Calculated properties

compound, symmetry, case, method, remark, result
Mo, Im-3m, "B-C pair (interstitial B and interstitial C), 108-site supercell", PBEsol on rescaled r2SCAN geometries, "not checked against measurements; the interaction reaches far, so further shells and periodic images may matter; only an order of magnitude, with no vibrational entropy", log10 of the equilibrium association constant K = [XY]/([X][Y]) in dilute solution at 100 °C (pair and free-solute concentrations per host atom) 6.1; log10 of the equilibrium association constant K = [XY]/([X][Y]) in dilute solution at 400 °C (pair and free-solute concentrations per host atom) 3.6
unmodified ZrO2(-111) in the monoclinic phase, -, "ordered monolayer of the carboxylic acid C7H5F9O2 (R-COOH → RCOO* + H*, R = 1H,1H,2H,2H-perfluorohexyl, H* on a surface anion)", optB88-vdW on rev-vdW-DF2 geometries, "not checked against measurements; a small difference, which magnifies errors", "reaction energy ΔE_r per molecule inserted into the monolayer (from 2.25 to 3.38 molecules/nm², negative if downhill) -2.4 eV"
Al1 Ni3, Pm-3m, "point defect S(i), ground-state site, S–Ni coordination number 6, sulfur uptake from H2S with H2 evolution", DFT (r2SCAN), "not checked against measurements; run without spin, though r2SCAN would give the crystal moments", dissolution energy neglecting zero-point vibrations 1.47 eV; zero-point-corrected energy of solution ΔE_sol 1.42 eV
Ga1 N1, -, "B(Ga)-Li(Ga) associate, charge -1, spin 1/2, about C1 symmetry, nucleus: N with 1 B at 1.65 Å and 3 Ga at 2.00 to 2.01 Å, 2.51 Å from the atom with the most spin", r2SCAN on HSE06 geometries, in a test radical the isotropic part was over 25% off the all-electron value, ¹⁴N isotropic hyperfine coupling constant 17.0 MHz; nitrogen-14 anisotropic hyperfine parameter (A∥ − a)/2 4.41 MHz
monoclinic HfO2, -, "point defect Mg(i), defect charge of +2", hybrid DFT (HSE06), -, 5th shortest Mg–O interatomic distance 2.09 Å; bond-stretching force constant k between Mg and its 5th closest O atom 1.7 eV/Å²; minimum magnesium–hafnium separation r_min 2.50 Å; Mg–Hf stretching force constant for the nearest Hf atom 10.4 eV/Å²
interstitial H in amorphous In-Ge oxide (In:Ge = 5:1), -, 155-atom sample no. 3, r2SCAN + transition-state theory, a learned potential made the glass; not checked against measurements, proton/deuteron diffusivity ratio (100 °C) 1.4; proton/deuteron diffusivity ratio (200 °C) 1.3; proton/deuteron diffusivity ratio (300 °C) 1.3; proton/deuteron diffusivity ratio (400 °C) 1.3
β-Si3N4(0001) with NH2 at 6.0 × 10¹⁴ cm⁻² and NH at 6.0 × 10¹⁴ cm⁻², -, "reaction N-H* + GeF4 → N-GeF3* + HF (first ligand exchange), computational cell spanning 1.50 nm^2", HSE06-D3(BJ)//r2SCAN+rVV10, not checked against measurements, "initial-state adsorption energy ΔE_ads (negative if energetically favourable) -1.42 eV; final-state energy with the by-product desorbed, referenced to the isolated reactants -0.49 eV; reaction energy from isolated reactants to adsorbed products (before desorption) -0.70 eV; desorption energy E_des of the gaseous product 0.21 eV"
ordered Hf0.5Zr0.5O2, Pc, "Mg(Hf)-Si(Hf) associate, polar orthorhombic phase, Hf and Zr in alternate (001) planes, charge -1, spin 1/2, about C1 symmetry, nucleus: Zr with 7 O at 2.10 to 2.22 Å, 2.15 Å from the atom with the most spin", hybrid DFT (HSE06), this charge is never the stable one; the isotropic part lacks core polarization, "b(⁹¹Zr) (axial hf coupling, A∥ = a + 2b) -0.53 MHz"
interstitial hydrogen near the interfaces of SiO2 with the two polar faces of GaN, -, "1.6 Å into the amorphous SiO2 from interface 1, the Ga face, (0001), of GaN against SiO2, bonded to 1 O at charge +1, bonded to 1 Ga at charge -1, Fermi level at the VBM of GaN, against H2 molecules", DFT (r2SCAN), "one site in one model; the H stays a proton, with its electrons on the stack's own atoms; not checked against measurements", "ΔE_f, charge state 0 0.47 eV"
Ru1 Si1, Pm-3m, interstitial vanadium diffusion, DFT (r2SCAN), not checked against measurements, true interstitial energy above the ground-state configuration on a host lattice site 0.41 eV
amorphous In-Ga oxide (In:Ga = 3:1), -, "O atom (bonded to 3 In; 3.47 Å from the defect) at interstitial H (charge -1; as H on metal; nearest metals In at 1.8 Å, In at 2.3 Å, Ga at 2.4 Å, Ga at 2.6 Å and Ga at 2.9 Å)", HSE06 on r2SCAN geometries, such values missed their lab check; a learned potential made the glass; it may ionize in a larger cell; usually not the lowest form at this charge, ¹⁷O quadrupolar coupling constant C_Q 3.97 MHz
Si36O75H6 model of amorphous SiO2 with a 1:6 OH-to-Si ratio, -, "reaction Si-OH + H2S → Si-SH + H2O of one molecule with one Si-OH bond, breaking one 1.62 Å bond picked to give a low-energy product, where the target Si has 4 bonds to O and the outgoing O has 1 to H and 1 to Si, meeting at 118°", PBE0-D3(BJ) on r2SCAN+rVV10 geometries, not checked against measurements; the glass is a bond-switching model, initial-state energy (molecule next to the bond) referenced to the free gas and the bare glass -0.67 eV
"CO adsorbed on Ge(110), with one H on each top Ge atom", -, "coverage 0.74 per nm², intact", r2SCAN+rVV10, not checked against measurements, E_ad (negative values indicate attraction to the surface) -0.10 eV
interstitial O near the interface of amorphous SiO2 on amorphous InGaZnO4 (model 2), -, "1.1 Å into the amorphous SiO2 from interface 2, bonded to 1 In + 1 O at charge +1, bonded to 3 In at charge -2", hybrid DFT (HSE06), one site in one model; its depth differs with its charge, "total spin magnetisation in charge state +1 1 Bohr magnetons; distance from the O atom to its nearest bonded neighbour, O, charge state +1 1.319 Å; IAO charge of the O atom, charge state +1 -0.19 e; max. Hirshfeld spin per atom (O, q = +1) 0.52 Bohr magnetons"
H2 adsorbed on Rh(211) with an O precoverage of 7.5 nm⁻², -, periodic surface cell of 1.07 square nanometres, rev-vdW-DF2, -, shortest adsorbate-to-substrate H–Rh bond distance 1.71 Å; r(H–H) within the adsorbate 0.92 Å
Ga1 P1, -, point defect Cd(Ga), DFT (r2SCAN), -, "d_min(Cd–P), q = 0 2.47 Å; displacement of Cd from the lattice site in charge state 0 0.03 Å; d_min(Cd–P), q = -1 2.48 Å; displacement of Cd from the lattice site in charge state -1 0.03 Å"
diamond (C), -, "S(C)-H(i) associate, net magnetization 1 μB (q = 0), 0 μB (q = -1)", DD-r2SCAN, such values missed their lab check, "reorganization energy in charge state 0, from the optimized geometry of charge state -1 0.30 eV; HR factor, q = 0, starting at the q = -1 geometry 4.5; effective phonon energy ħΩ in charge state 0, along the 0/-1 configuration coordinate 66 meV; reorganization energy in charge state -1, from the optimized geometry of charge state 0 0.22 eV; HR factor, q = -1, starting at the q = 0 geometry 3.6; effective phonon energy ħΩ in charge state -1, along the 0/-1 configuration coordinate 61 meV"
Si2 Zr1, Cmcm, point defect Be(i), optB86b-vdW on r2SCAN geometries, not checked against measurements, E_sol(Be) vs. bulk Be 0.93 eV
ligand-exchange pathway from MoH2Cl3 + SiH4 to MoH3Cl2 + SiH3Cl in the gas phase, -, -, r2SCAN-D4//ωB97X-D3(BJ), not checked against measurements, H(products) − H(reactants) at 298 K 19.3 kJ/mol
single W-for-Ti substitution 1.3 Å deep in the Si-terminated C49-TiSi2(021) slab, -, axis setting a < c < b, rev-vdW-DF2, the real surface would probably be partly covered by its own adatoms, W z-coordinate relative to the top atoms of the clean slab (positive towards vacuum) -1.42 Å; W off-centering distance 0.14 Å; W–Si nearest-neighbour distance 2.51 Å; W–Ti nearest-neighbour distance 3.20 Å; atoms-in-molecules (AIM) charge of tungsten 0.17 e; greatest distance moved by a host atom 0.14 Å
In-Zn-O in the amorphous phase (In:Zn at. ratio 1:2), -, "O atom (bonded to 1 In and 4 Zn; to 1 In and 3 Zn without the defect; 3.80 Å from the defect) at an O vacancy (charge +2; the missing O was bonded to 2 In and 2 Zn; nearest metals In at 2.4 Å, Zn at 2.5 Å, Zn at 2.7 Å, In at 2.8 Å and Zn at 2.9 Å)", DFT (r2SCAN), such values missed their lab check; a learned potential made the glass; includes a lasting rearrangement of the glass, ¹⁷O quadrupolar coupling constant C_Q -2.24 MHz; EFG asymmetry parameter η 0.43
amorphous HfOF2, -, "ligand transfer F* + SiCl2(CH3)2 → Cl* + SiFCl(CH3)2, which hands Cl to a top Hf atom (originally bonded to 6 F), 1.39 nm² cell", RPBE//r2SCAN+rVV10, r2SCAN+rVV10 missed its lab check on barriers; one site of one small amorphous model; the barrier may be largely the molecule's release from another site, barrier height measured from the adsorbed state 0.90 eV; transition-state energy vs. reactants at infinite separation 1.03 eV; reverse activation energy from the adsorbed products 0.72 eV
amorphous Ga-Zn oxide (Ga:Zn = 1:2), -, "Ga atom (with a share of the trapped electrons; neighbours O at 1.88, 1.94, 1.96 and 2.11 Å; nearest metal Ga at 2.56 Å; 1.87 Å from the defect) at an O vacancy holding one H (charge -1; as H on metal; the missing O was bonded to 3 Ga; nearest metals Ga at 1.5 Å, Ga at 1.9 Å, Ga at 2.0 Å, Zn at 2.5 Å and Zn at 3.4 Å)", r2SCAN ΔSCF, "not checked against measurements; a learned potential made the glass; it may ionize in a larger cell; metals trap two of the electrons, and in HSE06 such forms are almost never as stable as charge +1; without the cell's charged background, about 0.2 eV higher per unit of positive charge", core-electron binding energy shift ΔCEBE of Ga 2p from the Ga mean in the defect-free film -0.88 eV
Mo3 Si1, Pm-3n, interstitial W diffusion, PBEsol on r2SCAN geometries, not checked against measurements, "E_m (3D) 1.52 eV; transition-state solution energy of W, highest saddle, vs. elemental bulk W 9.23 eV; true interstitial energy above the ground-state configuration on a host lattice site 0.81 eV; migration barrier for purely interstitial diffusion, without occupying a host lattice site 1.08 eV"
"In2O3(111) (bixbyite, fluorinated, bridging F at 3.4 nm⁻²)", -, "surface In atom (bonded to 5 O, and to O of the adsorbate; 1.6 Å below the adsorbate-free surface's top heavy atom) beside reacted acetylacetone (enol) (split into C5H7O2 (on In) and H (on O)), adsorbed at a surface density of 0.56 × 10¹⁴ per cm²", r2SCAN ΔSCF on r2SCAN+rVV10 geometries, "its lab check passed, but had no case like this; its calibration, in a metal, may not carry over; other products may be lower", "In 3d5/2 core-level binding energy (CLBE, from the surface's pre-adsorption vacuum level, aligned to one measured peak) 449.98 eV"
OH-terminated α-cristobalite SiO2(101) bearing 4.9 single Si–OH groups per square nanometer, -, "C atom (in C2H6GaO3; bonded to 3 H and O) of the adsorbed product of the step O-GaMe2* + O3 → O-GaMe(OOOMe)* (earlier: GaMe3 binds at O-H and loses Me as CH4), adsorbed at a surface density of 0.61 × 10¹⁴ per cm²", r2SCAN+rVV10, the product may have lower forms, C–H bond length 1.09 Å; C–O bond length 1.42 Å; z − z(top heavy atom of the adsorbate-free surface) 1.2 Å
Mg1 O1, -, "Ga(Mg)-Ti(Mg) associate, charge -1, spin 1, about C2v symmetry, nucleus: Ti with 6 O at 2.16 to 2.28 Å, part of the defect and with the most spin", PBEsol on HSE06 geometries, -, ∫(ρ↑ − ρ↓) dV over the atom's Voronoi cell 1.603 electrons
Ga-Zn-O in the amorphous phase (Ga:Zn at. ratio 2:1), -, "O atom (bonded to 3 Ga; 3.97 Å from the defect) at an O vacancy (charge 0; the missing O was bonded to 2 Ga and 2 Zn; nearest metals Zn at 1.6 Å, Zn at 1.6 Å, Ga at 1.9 Å, Ga at 2.5 Å and Ga at 3.5 Å)", DFT (r2SCAN), such values missed their lab check; a learned potential made the glass, ¹⁷O quadrupolar coupling constant C_Q 5.29 MHz; EFG asymmetry parameter η 0.41
α-Al2O3, -, "N(O)-V(O) associate, total magnetization (μB): 1 for q = +2, 0 for q = +1, metastable minimum for q = +1", DFT (r2SCAN), such values missed their lab check, emission bandwidth at 0 K for electron capture by a center of charge +2 0.78 eV
Ir, Fm-3m, "silver atoms randomly occupying iridium lattice sites, concentration of 2.9 per 100 host sites", DFT (PBEsol), -, N(E_F) 0.90 states/(eV atom)
the reaction Ru(acac)3* → Ru(acac)2* + acac* on Ru(0001) precovered with 5.0 O per nm², -, "1.59 nm² cell, acac: acetylacetonate", harmonic transition-state theory on RPBE//rev-vdW-DF2, "the barrier may be far too high, as the path may not begin at the reactant's lowest pose; DFT didn't follow the whole path; may be too fast, as any rise to the separated fragments isn't counted; the reactant is unbound in this method, so this means little", log10 k_f(200 °C) in s⁻¹ 2.6; log10 k_f(300 °C) in s⁻¹ 4.3; log10 k_f(400 °C) in s⁻¹ 5.6
Si in place of Hf paired with a vacancy of O at the 180° domain wall on (100) in polar orthorhombic (Pca21) Hf0.5Zr0.5O2, -, "with the tetragonal pattern reversed and the polar layers in register, cations ordered in planes that alternate along c, charge 0, defect at (0, 0, 0) and (0.25, -0.25, 0.25) of the non-polar parent's cell, 3-fold O site, one defect per 51 Å² of wall, wall moving with oxygen crossing the cation plane", r2SCAN on r2SCAN+rVV10 geometries, not checked against measurements; the defect partly reverses its neighbours; the wall slides freely from some places; an upper bound, "overall migration barrier of the domain wall past the defect in the easier direction 1.182 eV; ΔE_barrier for the DW to pass the defect, overall, harder direction 1.411 eV"